Calculated properties

Calculations on a complex of substitutional hafnium on the silicon site and copper in an interstitial position (Hf_Si–Cu_i) in alpha-quartz silica (P3221) (in its lowest form at each charge) with HSE (remark: not checked against measurements) yield a relaxation volume for q = +2, EF at the VBM of 14.8 Å^3 and a relaxation volume in charge state +2 with the Fermi level at the conduction band minimum of 48.4 Å^3.
With HSE, we obtain for a complex of substitutional nitrogen on the oxygen site and substitutional titanium on the indium site (N_O–Ti_In) in bixbyite indium oxide (Ia-3) (in its lowest form at each charge) (remark: not checked against measurements) a relaxation volume for q = +2, EF at the VBM of -2.7 Å^3, a relaxation volume in charge state +2 with the Fermi level at the conduction band minimum of 9.1 Å^3, a min. slope of formation energy vs. (001) biaxial tensile strain across orientational variants of the defect, q = +2, EF = VBM of -10 meV/%, a biaxial strain coefficient of the defect formation energy ((001) plane, tensile positive), highest value over all orientations, charge state +2, Fermi energy at the valence-band edge of 77 meV/%, a strain sensitivity of the defect formation energy under [110] uniaxial tensile stress, signed minimum over orientations (q = +2, Fermi level at VBM) of -20 meV/% and a strain coefficient of the formation energy (tension positive) for uniaxial loading along [110] with free lateral relaxation, most positive over orientations, charge +2, Fermi level at EV of 47 meV/%.
Calculations on Lu on Hf's site next to Nb on Hf's site in monoclinic HfO2 (P21/c) (in its lowest form at each charge) with HSEsol (remark: not checked against measurements) yield a relaxation volume for q = -1, EF at the VBM of 4.9 Å^3 and a relaxation volume in charge state -1 with the Fermi level at the conduction band minimum of 3.0 Å^3.
Calculations on a complex of substitutional oxygen on the nitrogen site and substitutional scandium on the aluminum site (O_N–Sc_Al) in aluminum nitride (in its lowest form at each charge) with r²SCAN (remark: not checked against measurements) yield a relaxation volume for q = +1, EF at the VBM of 5.7 Å^3, a relaxation volume in charge state +1 with the Fermi level at the conduction band minimum of 12.4 Å^3, a ∂E^f/∂ε_biax, (001) plane, tensile ε > 0, q = +1, EF = VBM of -71 meV/%, a strain sensitivity of the defect formation energy under [100] uniaxial tensile stress, signed minimum over orientations (q = +1, Fermi level at VBM) of -36 meV/% and a strain coefficient of the formation energy (tension positive) for uniaxial loading along [100] with free lateral relaxation, most positive over orientations, charge +1, Fermi level at EV of -5 meV/%.
Calculations on a complex of gold on a lattice site and iron in an interstitial position (Au_Si–Fe_i) in silicon (in its lowest form at each charge) with r²SCAN (remark: the spin is unsure) yield a relaxation volume for q = +1, EF at the VBM of 5.9 Å^3, a relaxation volume in charge state +1 with the Fermi level at the conduction band minimum of 3.1 Å^3, a min. slope of formation energy vs. (001) biaxial tensile strain across orientational variants of the defect, q = +1, EF = VBM of -67 meV/%, a biaxial strain coefficient of the defect formation energy ((001) plane, tensile positive), highest value over all orientations, charge state +1, Fermi energy at the valence-band edge of -2 meV/%, a strain sensitivity of the defect formation energy under [110] uniaxial tensile stress, signed minimum over orientations (q = +1, Fermi level at VBM) of -66 meV/% and a strain coefficient of the formation energy (tension positive) for uniaxial loading along [110] with free lateral relaxation, most positive over orientations, charge +1, Fermi level at EV of 39 meV/%.
With r²SCAN, we obtain for a complex of substitutional lithium on the zinc site and substitutional nitrogen on the oxygen site (Li_Zn–N_O) in zinc oxide (in its lowest form at each charge) (remark: not checked against measurements) a relaxation volume for q = -1, EF at the VBM of -1.7 Å^3, a relaxation volume in charge state -1 with the Fermi level at the conduction band minimum of -3.4 Å^3, a ∂E^f/∂ε_biax, (001) plane, tensile ε > 0, q = -1, EF = VBM of -5 meV/% and a rate of change of formation energy with axial tensile strain, stress applied along [100] only, charge -1, electron chemical potential at the valence band maximum of -1 meV/%.
With r²SCAN, we obtain for interstitial Ar in TaN (P-62m) (most stable site, Ar next to 4 Ta and 6 N) (remark: rough, from a coarse k-mesh) a relaxation volume of 16.9 Å^3.
With r²SCAN, we obtain for La on Al's site next to La on Al's site in alpha-Al2O3 (R-3c) (in its lowest form at each charge) (remark: not checked against measurements) a relaxation volume in charge state 0 of 35.7 Å^3, a strain derivative of the formation energy in charge state 0 under tensile biaxial strain in the (001) plane of -1218 meV/%, a lowest slope of formation energy vs. tensile strain among defect orientations, uniaxial stress along [100], charge 0 of -455 meV/% and a dE_f/dε for uniaxial stress ∥ [100] (ε > 0 in tension, q = 0, max. over orientations) of -414 meV/%.
Calculations on a complex of substitutional fluorine on the oxygen site and substitutional iron on the gallium site (F_O–Fe_Ga) in β-gallium oxide (C2/m) (in its lowest form at each charge) with DD-r²SCAN (remark: the pair may not be bound; not checked against measurements) yield a relaxation volume for q = +2, EF at the VBM of 0.9 Å^3 and a relaxation volume in charge state +2 with the Fermi level at the conduction band minimum of 15.3 Å^3.
With RPBE, we obtain for a nickel-vacancy complex (Ni_Pt–V_Pt) in platinum (in the lowest form on its migration path) (remark: a rival form or path lies close; the same calculation in PBEsol missed its lab check) a relaxation volume of -10.7 Å^3.
Calculations on Cl migration by the interstitial mechanism in RuTi (Pm-3m) (at the highest saddle for diffusion in three dimensions, Cl next to 3 Ru and 2 Ti) with r²SCAN (remark: rough, from a coarse k-mesh) yield a relaxation volume of 22.7 Å^3.
With r²SCAN, we obtain for Al on C's site next to S on C's site in C (Fd-3m) (in its lowest form at each charge) a relaxation volume in charge state 0 of 18.4 Å^3, a minimum dE_f/dε over defect orientations for biaxial tensile strain in the (001) plane, charge state 0 of -1075 meV/%, a largest (most positive or least negative) strain derivative of the formation energy among defect orientations, (001) biaxial tension, q = 0 of -848 meV/%, a lowest slope of formation energy vs. tensile strain among defect orientations, uniaxial stress along [110], charge 0 of -704 meV/% and a dE_f/dε for uniaxial stress ∥ [110] (ε > 0 in tension, q = 0, max. over orientations) of -357 meV/%.